DFT results

We ran r2SCAN shifted to the HSE06 gap on Cr<sub>2</sub>Na<sub>3</sub>H<sub>9</sub> [#164] and found that its E<sub>onset</sub> (direct absorption, α = 1/μm) is 5.06 eV, its calculated absorption threshold measured from the band-gap energy is 0.32 eV, its E<sub>onset</sub> (direct absorption, α = 10/μm) is 5.38 eV, its 589 nm absorption coefficient due to k-conserving transitions is 0.00 per μm and its η<sub>max</sub> of an ideal 0.5 μm thick solar cell (direct transitions only) is 0.0 %.
When Zn<sub>5</sub>PdCa<sub>2</sub> [#63] is calculated with r²SCAN, the reflectance at 450 nm is 70 %, the reflectance at 550 nm is 73 %, the reflectance at 633 nm is 74 % and the reflectance at 650 nm is 75 %.
We ran r²SCAN on ScRb<sub>2</sub>F<sub>5</sub> [#12] and found that its stiffness coefficient c<sub>46</sub> is 1.7 GPa.
We ran r2SCAN+rVV10 shifted to the HSE06 gap on InYTe<sub>2</sub> [#156] and found that its ordinary index n<sub>o</sub> at 589 nm (E ⊥ c) is 3.53 and its c-axis refractive index at 589 nm is 4.51.
When BaCu2SbAs [P4/nmm] is calculated with r²SCAN, the Ba 5d partial density of states at the Fermi level per eV per Ba atom is 0.19, the Cu 3d partial density of states at the Fermi level per eV per Cu atom is 0.20, the Sb 5s partial density of states at the Fermi level per eV per Sb atom is 0.013, the Sb 5p partial density of states at the Fermi level per eV per Sb atom is 0.64, the As 4s partial density of states at the Fermi level per eV per As atom is 0.041 and the As 4p partial density of states at the Fermi level per eV per As atom is 0.50.
When GaZn<sub>4</sub>Sr<sub>2</sub>Si<sub>3</sub> [#115] is calculated with r²SCAN, the 3d-projected electron count per Zn site in the occupied bands is 9.9, the band center ε_3d − E<sub>F</sub> of occupied Zn states is -7.74 eV, the 4s-projected electron count per Ga site in the occupied bands is 1.5, the band center ε_4s − E<sub>F</sub> of occupied Ga states is -6.15 eV, the 4p-projected electron count per Ga site in the occupied bands is 2.8 and the band center ε_4p − E<sub>F</sub> of occupied Ga states is -3.12 eV.
We ran r²SCAN on Ba<sub>2</sub>Nb<sub>6</sub>O<sub>21</sub>Te<sub>2</sub> [#12] and found that its electron DOS mass m<sub>de</sub> is 2.9 m₀, its N<sub>C</sub> (300 K) is 1.2e+20 per cm³, its ΔE to next CB is 0.00 eV, its hole mass is 4.1 m₀, its density-of-states mass m<sub>d</sub>* for holes is 4.9 m₀ and its N<sub>V</sub> (300 K) is 2.7e+20 per cm³.
We ran r²SCAN on BaCaPt2Zn2 [P-3m1] and found that its main component V<sub>zz</sub> of the EFG tensor at Ba is -11.8 ×10²¹ V/m², its η of the EFG at Ba is 0.00, its magnitude of C<sub>Q</sub>(Ba) is 67.1 MHz, its highest zero-field quadrupole resonance frequency of the Ba nuclei is 33.5 MHz, its main component V<sub>zz</sub> of the EFG tensor at Ca is -0.46 ×10²¹ V/m² and its η of the EFG at Ca is 0.00.